{"compound": "ScRhGe", "space_group": "Ima2", "method": "r²SCAN", "density of states at the Fermi level [per eV per atom]": 0.44}
{"compound": "Y3RhPt2Ga2Sn", "space_group": "No. 38", "method": "r²SCAN", "density of states at the Fermi level [per eV per atom]": 0.66}
{"compound": "SrPt2InSn", "space_group": "No. 11", "method": "r²SCAN", "density of states at the Fermi level [per eV per atom]": 0.47}
{"compound": "Ti4TaZn5", "space_group": "P4/mmm", "method": "r²SCAN", "density of states at the Fermi level [per eV per atom]": 0.48}
{"compound": "Ca2Cu3In5", "space_group": "No. 36", "method": "r²SCAN", "density of states at the Fermi level [per eV per atom]": 0.38}
{"compound": "Rh4Si3Sb", "space_group": "No. 6", "method": "r²SCAN", "density of states at the Fermi level [per eV per atom]": 0.20}
{"compound": "HfCu2Zn", "space_group": "No. 194", "method": "r²SCAN", "density of states at the Fermi level [per eV per atom]": 0.46}
{"compound": "RbMgZnF6", "space_group": "No. 74", "method": "r²SCAN", "density of states at the Fermi level [per eV per atom]": 0.34}
{"compound": "Sc6GeTe3Se2", "space_group": "No. 12", "method": "r²SCAN", "density of states at the Fermi level [per eV per atom]": 0.50}
{"compound": "CaCu3Ru4O12", "space_group": "Im-3", "method": "r²SCAN", "density of states at the Fermi level [per eV per atom]": 0.31}
{"compound": "L11 PdAg", "space_group": "R-3m", "method": "r²SCAN", "density of states at the Fermi level [per eV per atom]": 0.48}
{"compound": "AgAu2Al2", "space_group": "No. 127", "method": "r²SCAN", "density of states at the Fermi level [per eV per atom]": 0.28}
{"compound": "TaMoCo4", "space_group": "No. 216", "method": "r²SCAN", "density of states at the Fermi level [per eV per atom]": 0.72}
{"compound": "Pd6Cu5Sn", "space_group": "No. 65", "method": "r²SCAN", "density of states at the Fermi level [per eV per atom]": 0.22}
{"compound": "ScCoPtAl", "space_group": "No. 216", "method": "r²SCAN", "density of states at the Fermi level [per eV per atom]": 0.28}
{"compound": "La2PtAu2", "space_group": "No. 12", "method": "r²SCAN", "density of states at the Fermi level [per eV per atom]": 0.54}